First-principles data

When the reaction SnH4(g) → SnH3* + H* (dissociative adsorption) at two neighbouring rebonded atoms at a step's foot (bare Si and bare Si) on clean stepped Si(001)-2×1 with rebonded SB steps (cell cross-section 4.73 nm² parallel to the surface) is calculated with RPBE//r2SCAN+rVV10 (remark: not checked against measurements; a structure isn't fully relaxed; its electronic state is in doubt; the steps were kept buckled, though a level form with spins is lower in some methods), the reaction energy ΔE, separated reactants → product is -2.06 eV.
When the gas-phase dissociative electron attachment e⁻ + GaMeCl → GaCl⁻ + CH3 is calculated with B2GP-PLYP-D3(BJ)//ωB97X-D3(BJ) (remark: not checked against measurements), the thermochemical onset at 0 K is 0.65 eV.
When gaseous Te(SH)2 (name: bis(sulfanyl)tellurium) is calculated with ωB97M-V//ωB97X-D3(BJ), the energy change of the cation on relaxation from the neutral geometry is -0.46 eV.
We ran a mean-field microkinetic model on optB88-vdW//rev-vdW-DF2 (worse than guessing on published processes) on thermal ALD of NiSi on Ni/Si-terminated NiSi(111) from Ni(iPr-amd)2, then SiH3N(CH3)2 (doses: 10 Pa for 2 s then 100 Pa for 10 s, with 5 s purges, iPr-amd: N,N'-diisopropylacetamidinate) (remark: this model missed its lab check; growth from the precursor alone may be false; the precursor already loosens a ligand as it lands; the model has no sink for the precursor's carbon, so any that stays limits growth; no growth of NiSi, with solid C favoured; that may be false, as this functional puts deposition too far uphill) and found that its net growth per cycle of nickel at a deposition temperature of 200 °C is 0.00 atoms/nm² and its net growth per cycle of silicon at a deposition temperature of 200 °C is 0.00 atoms/nm².
When the gas-phase reaction SbH2Cl → SbH + HCl is calculated with transition-state theory on r2SCAN-D4//ωB97M-V (remark: not checked against measurements; the program warned about an electronic state; the products need a change of spin), the lg(k∞/s⁻¹) at T = 200 °C is -8.4, the lg(k∞/s⁻¹) at T = 300 °C is -4.5 and the lg(k∞/s⁻¹) at T = 400 °C is -1.8.
When a Zn atom (with a share of the trapped electrons; neighbours O at 2.01, 2.15 and 2.22 Å; nearest metal Ga at 2.45 Å; 1.81 Å from the defect) at an O vacancy (charge 0; the missing O was bonded to 1 In, 1 Ga and 2 Zn; nearest metals Zn at 1.8 Å, Ga at 2.1 Å, In at 2.5 Å, Zn at 2.6 Å and Zn at 2.9 Å) in amorphous In-Ga-Zn-O (In:Ga:Zn = 1:1:2) is calculated with HSE06 ΔSCF on r2SCAN geometries (remark: not checked against measurements; a learned potential made the glass), the Zn 2p chemical shift in binding energy, referenced to the average of all Zn sites in the defect-free film is 0.23 eV.
When D022 Al3Hf(112) with a flat, clean surface (116 Å² surface cell) is calculated with LAK + Boltzmann transport (remark: the same calculation in r2SCAN missed its lab check on pure metals), the 1 − p, with p the Fuchs specularity parameter (0 for specular reflection) is 0.717, the resistivity size-effect coefficient per surface, Δρ × t, thick-film limit, average over current directions is 18.96 μΩ cm nm, the thickness-normalised excess resistivity Δρ·d for one surface of a thick film, current in the [11-1] direction is 20.24 μΩ cm nm, the thickness-normalised excess resistivity Δρ·d for one surface of a thick film, current in the [1-10] direction is 17.67 μΩ cm nm, the surface diffuseness 1 − p of the unrelaxed structure (0 = fully specular) is 0.720 and the resistivity size-effect coefficient per surface, Δρ × t, thick-film limit, diffuse limit (p = 0) is 26.44 μΩ cm nm.
We ran harmonic transition-state theory on RPBE//rev-vdW-DF2 on the reaction Ru(CH2CHCHCH2)(PhEt)* → Ru(CH2CHCHCH)(PhEt)* + H* on Ru(0001) precovered with 0.6 PhEt per nm² (1.59 nm² cell, PhEt: ethylbenzene) (remark: may be too fast, as any rise to the separated fragments isn't counted) and found that its log10 of the reactive sticking probability at 300 °C, assuming no blocking by the layer is -10.7.
When MoO2Cl2 adsorption on the pristine TiN(111) slab with Ti termination (coverage 1.08 per nm², reacted: split into MoO2Cl (on Ti) and Cl (on Ti), 1 Mo-Cl bond opened) is calculated with r2SCAN+rVV10 (remark: this method missed its lab check; the slab's magnetism is unchecked; the slab's magnetism is probably much exaggerated; other products may be lower), the adsorption energy with surface reaction, referenced to the gas-phase molecule (exothermic negative) is -9.27 eV.
When the etch step *In + *OH + HCl(g) → *In-Cl + H2O(g) (HCl turning OH into H2O, with its Cl going to In; once the site has reacted with 1 HCl) on bare amorphous InGaZnO4 (1.16 nm² cell) is calculated with HSE06-D3(BJ)//r2SCAN+rVV10 (remark: not checked against measurements; one patch of a glass that a learned potential made; the reference surface relaxed to a lower form), the activation energy from the adsorbed state is 0.42 eV and the apparent activation barrier relative to the separated reactants is -0.21 eV.
When a surface Si atom (bonded to 3 Co and 3 Si, and to Cl of the adsorbate; 0.2 Å below the adsorbate-free surface's top heavy atom) beside reacted ClF3 (split into Cl (on Si) and 3 × F (on Si)) on CoSi2(111) without adsorbates, its outer trilayer consisting of one Co plane between two Si planes (adsorbed at an areal density of 0.91/nm²) is calculated with r2SCAN on r2SCAN+rVV10 geometries (remark: other products may be lower), the ground-state QTAIM charge of Si is 0.98 e and the final-state Bader charge of Si, including the core-hole charge is 0.11 e.
We ran PBE0-D3(BJ)//ωB97X-D3(BJ) on the gas-phase dissociative electron attachment e⁻ + VOCl3 → VOCl2 + Cl⁻ (remark: not checked against measurements) and found that its thermochemical onset at 0 K is -0.30 eV.